First-principles data

crystal & case & functional & remark & result \\
\hline
Mo(110) (clean surface) & reaction MoO2(acac)2 → C10H13MoO6* + H* (by C-H scission; MoO2(acac)2 = bis(acetylacetonato)dioxomolybdenum) at a full inhibitor layer of acetylacetone (enol) (bound by Hacac → C5H7O2* + ½ H2; 3.3 per nm²), less one molecule per cell,, 10 Pa gas pressure, 1.54 nm² cell & transition-state theory on rev-vdW-DF2//r2SCAN+rVV10 & not checked against measurements; assumes that the H is carried off; the inhibitors move aside, over an unknown barrier; with estimated vibrations & log10(r_net / s⁻¹) per site at 150 °C, competing reactions neglected 4.1; log10(r_net / s⁻¹) per site at 250 °C, competing reactions neglected 4.1; log10(r_net / s⁻¹) per site at 350 °C, competing reactions neglected 4.1 \\
amorphous Ta2O5 with 4.7 OH per nm² & reaction O-H* + MoCl5 → O-MoCl4* + HCl at a full inhibitor layer of acetylacetone (enol) (bound by Hacac + OH* → C5H7O2* + H2O; 3.1 per nm²), less one molecule per cell,, 1.27 nm² cell, gas at 10 Pa & transition-state theory on optB88-vdW//r2SCAN+rVV10 & not checked against measurements; one patch of a glass that a learned potential made; the slab has a lower form; with estimated vibrations & log10(r_net / s⁻¹) per site at 250 °C, competing reactions neglected 4.1; log10(r_net / s⁻¹) per site at 400 °C, competing reactions neglected 4.1; log10(r_net / s⁻¹) per site at 550 °C, competing reactions neglected 4.0 \\
amorphous SiO2 with 4.1 OH per nm² & reaction O-[C6H15Si]* + MoCl5 → O-MoCl4* + [C6H15Si]Cl at a full inhibitor layer of butyl(dimethylamino)dimethylsilane (bound by SiMe2(nBu)(NMe2) + H* → SiC6H15* + C2H7N; 2.1 per nm²), 1.45 nm² cell, gas at 10 Pa & transition-state theory on HSE06-D3(BJ)//r2SCAN+rVV10 & not checked against measurements; an unconfirmed saddle; one patch of a glass that a learned potential made; the separated products may be too high; the slab has a lower form; with estimated vibrations & log10(r_net / s⁻¹) per site at 250 °C, competing reactions neglected -17.6; log10(r_net / s⁻¹) per site at 400 °C, competing reactions neglected -13.8; log10(r_net / s⁻¹) per site at 550 °C, competing reactions neglected -11.4 \\
Ru(0001) (clean surface) & reaction Ti(NMe2)4 → C8H23N4Ti* + H* (by C-H scission; Ti(NMe2)4 = tetrakis(dimethylamido)titanium) at a full inhibitor layer of (dimethylamino)trimethylsilane (bound by SiMe3(NMe2) → SiC5H14N* + ½ H2; 1.9 per nm²), less one molecule per cell,, 10 Pa gas pressure, 1.57 nm² cell & transition-state theory on rev-vdW-DF2//r2SCAN+rVV10 & not checked against measurements; an unconfirmed saddle; the inhibitors move aside, over an unknown barrier; with estimated vibrations & log10(r_net / s⁻¹) per site at 150 °C, competing reactions neglected 4.2; log10(r_net / s⁻¹) per site at 250 °C, competing reactions neglected 4.2; log10(r_net / s⁻¹) per site at 350 °C, competing reactions neglected 4.1 \\
clean TiN(100) surface & reaction Ru(dmbd)(CO)3 → Ru(dmbd)(CO)2* + CO* (Ru(dmbd)(CO)3 = tricarbonyl(2,3-dimethylbutadiene)ruthenium) at a full inhibitor layer of butylphosphonic acid (bound by BuPO3H2 → PC4H10O3* + ½ H2; 5.6 per nm²), 10 Pa gas pressure, 1.78 nm² cell & transition-state theory on optB88-vdW//r2SCAN+rVV10 & not checked against measurements; a surface atom is drawn up, over an unknown barrier; from a constrained structure, not a true saddle; its electronic state is in doubt; the final products' energy is unknown; with estimated vibrations & log10(r_net / s⁻¹) per site at 150 °C, competing reactions neglected -126.8; log10(r_net / s⁻¹) per site at 250 °C, competing reactions neglected -103.1; log10(r_net / s⁻¹) per site at 350 °C, competing reactions neglected -87.0 \\
a-HfO2 with a surface OH coverage of 6.7 per nm² & reaction Hf(NMe2)4 → HfC8H24N4(H)* (in which the surface's O-H bond parts, with what it took from the surface in brackets; Hf(NMe2)4 = tetrakis(dimethylamido)hafnium) at a full inhibitor layer of butylamine (bound by BuNH2 + OH* → C4H10N* + H2O; 4.2 per nm²), 10 Pa gas pressure, 1.19 nm² cell & transition-state theory on r2SCAN+rVV10 & not checked against measurements; a product has no bond to the surface, and might desorb; an unconfirmed saddle; one patch of a glass that a learned potential made; the product can fall back, so it assumes a further step that takes 1 s; with estimated vibrations & log10(r_net / s⁻¹) per site at 150 °C, competing reactions neglected -24.8; log10(r_net / s⁻¹) per site at 250 °C, competing reactions neglected -24.0; log10(r_net / s⁻¹) per site at 350 °C, competing reactions neglected -23.5 \\
amorphous Si3N4 with 4.3 NH2 and 4.3 NH per 100 Å² of surface & reaction Mo(CO)6 → Mo(CO)5* + CO at a full inhibitor layer of pivalic acid (bound by tBuCOOH + NH2* → C5H9O2* + NH3; 3.4 per nm²), less one molecule per cell,, 10 Pa gas pressure, 1.16 nm² cell & transition-state theory on optB88-vdW//r2SCAN+rVV10 & not checked against measurements; its edge-sharing tetrahedra may be unusually reactive; one patch of a glass that a learned potential made; the slab has a lower form; with estimated vibrations & log10(r_net / s⁻¹) per site at 150 °C, competing reactions neglected -12.4; log10(r_net / s⁻¹) per site at 250 °C, competing reactions neglected -10.1; log10(r_net / s⁻¹) per site at 350 °C, competing reactions neglected -8.5 \\
W(110) (clean surface) & reaction Ta(NMe2)5 → Ta(NMe2)4* + NMe2* (Ta(NMe2)5 = pentakis(dimethylamido)tantalum) at a full inhibitor layer of butanethiol (bound by BuSH → C4H9* + S* + ½ H2; 2.7 per nm²), less one molecule per cell,, 10 Pa gas pressure, 1.48 nm² cell & transition-state theory on rev-vdW-DF2//r2SCAN+rVV10 & not checked against measurements; a product has no bond to the surface, and might desorb; from a constrained structure, not a true saddle; the inhibitors move aside, over an unknown barrier; the product can fall back, so it assumes a further step that takes 1 s; with estimated vibrations & log10(r_net / s⁻¹) per site at 150 °C, competing reactions neglected -10.8; log10(r_net / s⁻¹) per site at 250 °C, competing reactions neglected -12.2; log10(r_net / s⁻¹) per site at 350 °C, competing reactions neglected -13.1 \\
amorphous WO3 with 4.1 OH/nm² (model of the native oxide on W) & reaction OH* + Hacac → acac* + H2O (Hacac = acetylacetone (enol)), 10 Pa gas pressure, 1.46 nm² cell & transition-state theory on ωB97M-V//r2SCAN+rVV10 & r2SCAN+rVV10 missed its lab check on sticking probabilities; one patch of a glass that a learned potential made; other bonds change too; with estimated vibrations & log10(r_net / s⁻¹) per site at 150 °C, competing reactions neglected -6.8; log10(r_net / s⁻¹) per site at 250 °C, competing reactions neglected -5.8; log10(r_net / s⁻¹) per site at 350 °C, competing reactions neglected -5.1; log10(r_net / s⁻¹) per site at 450 °C, competing reactions neglected -4.6 \\
Cu(111) (clean surface) & reaction Hf(NMe2)4 → C8H23HfN4* + H* (by C-H scission; Hf(NMe2)4 = tetrakis(dimethylamido)hafnium) at a full inhibitor layer of thiophene (bound by thiophene → C4H3S* + ½ H2; 4.7 per nm²), less one molecule per cell,, 10 Pa gas pressure, 1.48 nm² cell & transition-state theory on optB88-vdW//r2SCAN+rVV10 & not checked against measurements; a product has no bond to the surface, and might desorb; assumes that the H is carried off; with estimated vibrations & log10(r_net / s⁻¹) per site at 150 °C, competing reactions neglected -8.8; log10(r_net / s⁻¹) per site at 250 °C, competing reactions neglected -8.2; log10(r_net / s⁻¹) per site at 350 °C, competing reactions neglected -7.7 \\
amorphous MoO3 with 4.1 OH per nm² (a model of molybdenum's native oxide) & reaction pyridine → C5H5N(H)* (in which the surface's O-H bond parts, with what it took from the surface in brackets), 1.46 nm² cell, gas at 10 Pa & transition-state theory on ωB97M-V//r2SCAN+rVV10 & r2SCAN+rVV10 missed its lab check on sticking probabilities; no saddle was found; one patch of a glass that a learned potential made; other bonds change too; the product can fall back, so it assumes a further step that takes 1 s & log10(r_net / s⁻¹) per site at 150 °C, competing reactions neglected 4.5; log10(r_net / s⁻¹) per site at 250 °C, competing reactions neglected 2.9; log10(r_net / s⁻¹) per site at 350 °C, competing reactions neglected 0.5; log10(r_net / s⁻¹) per site at 450 °C, competing reactions neglected -1.3 \\
a-Al2O3 with a surface OH coverage of 7.2 per nm² & reaction O-[C2H6ClSi]* + MoCl5 → O-MoCl4* + [C2H6ClSi]Cl at a full inhibitor layer of dichlorodimethylsilane (bound by SiMe2Cl2 + H* → SiC2H6Cl* + HCl; 3.6 per nm²), less one molecule per cell,, 10 Pa gas pressure, 1.11 nm² cell & transition-state theory on HSE06-D3(BJ)//r2SCAN+rVV10 & not checked against measurements; an unconfirmed saddle; one patch of a glass that a learned potential made; the separated products may be too high; the slab has a lower form; with estimated vibrations & log10(r_net / s⁻¹) per site at 250 °C, competing reactions neglected -8.0; log10(r_net / s⁻¹) per site at 400 °C, competing reactions neglected -6.7; log10(r_net / s⁻¹) per site at 550 °C, competing reactions neglected -5.9 \\
a-TiO2 with a surface OH coverage of 4.1 per nm² & reaction O-H* + MoCl5 → O-MoCl4* + HCl at a full inhibitor layer of butylphosphonic acid (bound by BuPO3H2 + OH* → PC4H10O3* + H2O; 3.4 per nm²), 10 Pa gas pressure, 1.46 nm² cell & transition-state theory on HSE06-D3(BJ)//r2SCAN+rVV10 & not checked against measurements; from a constrained structure, not a true saddle; one patch of a glass that a learned potential made; the final products' energy is unknown; with estimated vibrations & log10(r_net / s⁻¹) per site at 250 °C, competing reactions neglected -19.8; log10(r_net / s⁻¹) per site at 400 °C, competing reactions neglected -15.7; log10(r_net / s⁻¹) per site at 550 °C, competing reactions neglected -13.1 \\
H-capped silicon (100)-(2×1) surface, one H on each atom of the dimers & reaction Hf(MeCp)2Me2 → Hf(MeCp)2Me* + Me* (opening one of the surface's Si-Si bonds; Hf(MeCp)2Me2 = dimethylbis(methylcyclopentadienyl)hafnium), 10 Pa gas pressure, 1.18 nm² cell & transition-state theory on optB88-vdW//r2SCAN+rVV10 & r2SCAN+rVV10 missed its lab check on sticking probabilities; a lower path may exist; a structure isn't fully relaxed; crowded by its periodic images; the product can fall back, so it assumes a further step that takes 1 s; with estimated vibrations & log10(r_net / s⁻¹) per site at 150 °C, competing reactions neglected -15.2; log10(r_net / s⁻¹) per site at 250 °C, competing reactions neglected -12.7; log10(r_net / s⁻¹) per site at 350 °C, competing reactions neglected -11.3; log10(r_net / s⁻¹) per site at 450 °C, competing reactions neglected -11.6 \\
native cobalt oxide, modelled as wurtzite CoO(0001) with 5.7 bridging OH/nm² & reaction O-H* + Hf(NMe2)4 → O-Hf(NMe2)3* + HNMe2 (Hf(NMe2)4 = tetrakis(dimethylamido)hafnium) at a full inhibitor layer of aniline (bound by aniline + OH* → C6H6N* + H2O; 3.6 per nm²), less one molecule per cell,, 10 Pa gas pressure, 1.40 nm² cell & transition-state theory on rev-vdW-DF2//r2SCAN+rVV10 & not checked against measurements; other bonds change too; the reference layer relaxed to a lower form; this method nearly closes the oxide's gap; with estimated vibrations & log10(r_net / s⁻¹) per site at 150 °C, competing reactions neglected -7.5; log10(r_net / s⁻¹) per site at 250 °C, competing reactions neglected -7.1; log10(r_net / s⁻¹) per site at 350 °C, competing reactions neglected -6.8 \\